First-principles data

an isolated pair of neutral Lu and Ta atoms, lowest electronic state found, spin-unrestricted by scalar-relativistic PBE0 (remark: unlike r2SCAN's) -> net number of unpaired spins (0.45 Å apart) 2, net number of unpaired spins (1.4 Å apart) 2, net number of unpaired spins (1.5 Å apart) 2, net number of unpaired spins (1.6 Å apart) 2, net number of unpaired spins (1.8 Å apart) 2, net number of unpaired spins (2.2 Å apart) 6